Calculated properties

Q: What does DFT-PBE give for MgZnS2 (Pna21)?
A: The calculated band gap is 2.8 eV.

Experimentally, AgAlSnSe4 (tetragonal) has a band gap of 1.85 eV.
Task: estimate the HSEsol result for silver aluminum tin selenide (AgAlSnSe4) (I-4).
Answer: calculated band gap 2.1 eV